Calculated properties

Calculations on SrZn2Al2 (P4/mmm) with LDA yield a volume of 19.2 Å3/atom.
With HSE06, we obtain for GaAlN2 (P4/mmm) (at 3 GPa) a volume of 8.7 Å3/atom.
With vdW-DF2, we obtain for W2GeC (P63/mmc) (remark: without LO-TO splitting) a highest phonon wavenumber at q = 0 (without LO–TO splitting) of 541 cm-1.
With WC, we obtain for RhIn2 (Fm-3m) a ΔH_f of -0.26 eV atom⁻¹.